Formula & Symmetry & Case & Theory & Remark & Formation energy from the elements [eV per atom] \\
\hline
AlBNAs & P6̄m2, #187 & - & PBE+D3 & - & -0.19 \\
RhCuAl₂ & Fm3̄m, #225 & - & DFT (PBEsol) & - & -0.63 \\
Zn₄S₃Te & Cm, #8 & - & AM05 & doubtful: it includes the strain energy of another functional's geometry & -0.61 \\
cubic Mn₃Ga & Fm3̄m, #225 & - & PET-OMat-S (machine-learned potential) & not the ground state & -0.07 \\
Hf4CoIr3Sb4 & P-43m & - & MACE-MPA-0 (machine-learned potential) & - & -0.83 \\
Mg₃CdZn₄O₈ & Pm, #6 & - & DFT (r2SCAN) & - & -2.07 \\
Al₂PAs & R3m, #160 & - & WC & - & -0.53 \\
BaMgTa2N4 & I-4m2 & - & PET-OMat-S (machine-learned potential) & - & -0.38 \\
Pd2ScHg & Fm-3m & - & SevenNet-l3i5 (machine-learned potential) & - & -0.64 \\
Mo₃Cr₃Ga₂ & R32, #155 & - & DFT (PBEsol) & - & -0.09 \\
CsPbF₃ & Amm2, #38 & - & DFT (PBE) & - & -2.51 \\
Cs2AgAuI3Cl3 & Amm2 & Amm2 order with 67% unlike pairs & PBEsol+D3(BJ) & doubtful: it includes the strain energy of another functional's geometry & -1.07 \\
Mg₂SnGeO₆ & R3, #146 & - & DFT (PBE) & doubtful: it includes the strain energy of another functional's geometry & -2.01 \\
Ta2GaAl & Pmmm & - & rSCAN & doubtful: it includes the strain energy of another functional's geometry & -0.22 \\
KAsCO & R3m, #160 & - & DFT-LDA & - & -0.48 \\
MnZnSb₂O₇ & C2, #5 & - & DFT-LDA & - & -1.35 \\
LiPd4CuAl2 & R-3m & - & DFT (PBEsol) & - & -0.72 \\
Cd₂Ge₂N₃Cl₃ & R3, #146 & - & SevenNet-0 (machine-learned potential) & - & -0.21 \\
MgZnO2 & P3m1 & - & DFT (PBE) & - & -2.09 \\
Na₂Cd₃Te₄ & P4̄3m, #215 & - & rSCAN & - & -0.69 \\
K3SI & R3 & - & PET-MAD-S 1.6 (machine-learned potential) & - & -1.44 \\
Sr4GeSeTe4 & R3m & - & MACE-MPA-0 (machine-learned potential) & - & -1.42 \\
Mg₃SiGe₂N₆ & C2/m, #12 & - & DFT-LDA & - & -0.86 \\
CaBaO₄ & P2₁/c, #14 & - & DFT-LDA & doubtful: it includes the strain energy of another functional's geometry & -2.27 \\
TmSc₂CoGe₃ & C2/m, #12 & - & DFT (PBE) & - & -0.77 \\
MgSnSeTe & P-6m2 & - & MACE-MPA-0 (machine-learned potential) & doubtful: it includes the strain energy of another functional's geometry & -0.47 \\
Na₂Zn₂CS & P4mm, #99 & - & DFT-LDA & - & -0.09 \\
AuAlSTe & R3m, #160 & - & DFT (PBE) & - & -0.35 \\
PtRhCo₂ & P2/m, #10 & - & DFT (PBEsol) & - & 0.19 \\
SnGe₂ & Pnnm, #58 & - & PET-OMAD-S (machine-learned potential) & doubtful: it relaxed to a cell whose proportions differ from the given one's by over 8% & 0.25 \\
PbCdTe2 & P4/mmm & - & LAK & - & -0.40 \\
SiGeC14 & Imm2 & - & PET-MAD-S 1.6 (machine-learned potential) & - & 0.55 \\